At the GLLB-SC level, Mg$_{2}$SnS$_{4}$ (space group #164) shows an effective mass of electrons of 0.33 m_0. At the DD-r²SCANH level, C5H8O3S2 (space group P21/c) (at 1 GPa) shows a calculated lowest direct band-gap energy E$_{dir}$ of 5.837 eV. According to BEEF-vdW, Mg$_{2}$NiS$_{4}$ (space group #74) has an electronic density of states near the Fermi level (within about 0.4 eV) of 0.513 states/eV per atom. According to HSE06 hybrid DFT, 4H-ZnS (-2% uniaxial strain along [1-100]) has a calculated VBM–CBM gap of 3.29 eV. As measured, unstrained ZnS (4H, P63mc) has a band gap of 3.85 eV. According to rVV10, C$_{6}$H$_{14}$P$_{4}$O$_{4}$Te$_{2}$ (space group #2) (-2.4% biaxial strain in the (001) plane) has a directionally averaged hole effective mass (harmonic mean) of 1.724 m_0, an energy difference ΔE with respect to the unstrained lattice of 1.032 meV atom⁻¹ and a mean in-plane stress (negative in compression) of -0.472 GPa. According to r²SCAN+D4, C$_{14}$H$_{10}$B$_{2}$Cl$_{4}$O$_{4}$ (space group #2) has a cell volume per atom of 12.0 A^3/atom. According to HSE12, MgMnSe$_{2}$ (space group #115) has a net spin moment of 1.25 Bohr magnetons per atom. According to HSE06+D3(BJ), Hf$_{2}$SnS$_{5}$Se (space group #156) has a calculated VBM–CBM gap of 1.27 eV. At the SevenNet-l3i5 (machine-learned potential) level, Fe$_{4}$IrCoSi$_{2}$ (space group #115) shows a Voigt–Reuss–Hill shear modulus of 51.72 GPa, a Hill-averaged Young's modulus of 146.0 GPa, a C11 of 396.9 GPa, a C12 of 170.8 GPa, a C13 of 264.9 GPa and a C33 of 277.7 GPa. According to r2SCAN meta-GGA, ordered In$_{0.5}$Ga$_{0.5}$N (space group #26) has a directionally averaged hole effective mass (harmonic mean) of 0.259 m_0, a Voigt–Reuss–Hill shear modulus of 78.15 GPa, a Hill-averaged Young's modulus of 202.3 GPa, a ν$_{VRH}$ of 0.294 and a Vickers hardness (empirical model) of 11.80 GPa. According to N12-SX, ordered In$_{0.5}$Ga$_{0.5}$S$_{0.25}$Se$_{0.75}$ (space group #6) (-1.2% biaxial strain in the (001) plane) has a calculated lowest direct band-gap energy E$_{dir}$ of 1.927 eV. According to DFT (PBEsol), Co$_{2}$Pd$_{2}$Cu$_{3}$ (space group #44) (+2% uniaxial strain along [100]) has a maximum distance from Pd to its first-shell neighbors of 2.667 angstrom and an avg. transverse strain ε$_{T}$ of -0.672 %. At the HSE06 hybrid DFT level, Ti$_{4}$PdPtNi$_{2}$Si$_{4}$ (space group #6) (on the lattice of Hf4PdPtNi2Si4) shows a mean distance to the closest neighbouring atom of 2.516 angstrom and a ⟨d$_{NN}$⟩ (Ti site, 10-fold coordination) of 2.798 angstrom. According to HSE06 hybrid DFT, Nb$_{2}$ZrS$_{4}$Te$_{2}$ (space group #164) has an electronic density of states near the Fermi level (within about 0.2 eV) of 0.474 states/eV per atom. According to DFT (PBEsol), Mg$_{3}$PdGa$_{2}$Al$_{3}$ (space group #189) has a lowest optical-branch frequency at the BZ center (negative for an imaginary mode) of 112.8 cm⁻¹. At the WC level, ordered Mg$_{0.25}$Cd$_{0.25}$Hg$_{0.5}$Se (space group #156) (P3m1 order with 20% unlike pairs) shows a calculated VBM–CBM gap of 0.00 eV. At the vdW-DF3-opt1 level, ZrS (space group #129) (+1% uniaxial strain along [100]) shows an electronic density of states near the Fermi level (within about 0.2 eV) of 0.679 states/eV per atom, a mean Fermi velocity ⟨v$_{F}$⟩ of 4.856 10⁵ m/s, an energy difference ΔE with respect to the unstrained lattice of 0.411 meV atom⁻¹ and a uniaxial stress (tension positive) of 0.839 GPa. According to r²SCAN+rVV10, Hf3Mo2Se9Te (space group P3m1) (at 1 GPa) has a volumetric change of -2.674 %. At the r2SCAN meta-GGA level, Cs$_{2}$ScAlF$_{4}$Cl$_{4}$ (space group #139) (remark: doubtful) shows a directionally averaged hole effective mass (harmonic mean) of 1.557 m_0. At the PET-OMat-S (machine-learned potential) level, Mn$_{3}$Co (space group #139) shows a lowest optical-branch frequency at the BZ center (negative for an imaginary mode) of 166.1 cm⁻¹. According to r2SCAN meta-GGA, TiWCSi (space group #160) (-2.4% biaxial strain in the (0001) plane) has an electronic density of states near the Fermi level (within about 0.2 eV) of 0.771 states/eV per atom, a mean Fermi velocity ⟨v$_{F}$⟩ of 3.955 10⁵ m/s, an energy difference ΔE with respect to the unstrained lattice of 9.496 meV atom⁻¹ and a mean in-plane stress (negative in compression) of -4.592 GPa. At the BLYP level, TiTa3Si2C6 (space group P3m1) shows an electronic density of states near the Fermi level (within about 0.4 eV) of 0.270 states/eV per atom. At the r²SCAN+D3(BJ) level, La$_{4}$PtPS$_{2}$ (space group #10) shows an electronic density of states near the Fermi level (within about 0.2 eV) of 0.695 states/eV per atom. At the r²SCAN+rVV10 level, ZrTa$_{2}$Se$_{4}$Te$_{2}$ (space group #156) shows an electronic density of states near the Fermi level (within about 0.2 eV) of 0.552 states/eV per atom. According to r2SCAN meta-GGA, Sr$_{3}$Ga$_{3}$Ge$_{2}$TaO$_{14}$ (space group #150) (+2% biaxial strain in the (0001) plane) has an energy difference ΔE with respect to the unstrained lattice of 5.357 meV atom⁻¹ and a mean in-plane stress (negative in compression) of 3.066 GPa. At the DFT (PBEsol) level, Mo2Au (space group I4/mmm) shows a cell volume per atom of 15.7 A^3/atom. According to HSEsol, a two-dimensional (2D) nanosheet of TlF has an E$_{vac}$ − E$_{VBM}$ of 6.52 eV. According to r2SCAN meta-GGA, IrMoO5 (space group Pmma) has an electronic density of states near the Fermi level (within about 0.4 eV) of 0.333 states/eV per atom. At the HSE06 hybrid DFT level, CsGeO$_{6}$Cl (space group #149) (+0.8% uniaxial strain along [11-20]) shows a calculated VBM–CBM gap of 4.16 eV. At the r²SCAN+D3(BJ) level, Ta5Bi (space group Cmmm) (on the lattice of Zr5Bi) shows an electronic density of states near the Fermi level (within about 0.2 eV) of 1.067 states/eV per atom. At the HSE06 hybrid DFT level, CoGaAl$_{2}$ (space group #63) shows a cell volume per atom of 13.9 A^3/atom. At the DFT (PBEsol) level, PtCoAl (space group Pnma) shows a ν$_{VRH}$ of 0.320, a polycrystalline longitudinal sound velocity of 4.993 km s⁻¹, a transverse sound velocity v$_{t}$ of the polycrystalline aggregate of 2.571 km s⁻¹ and a Debye temperature Θ$_{D}$ from the average sound velocity of 364.8 K.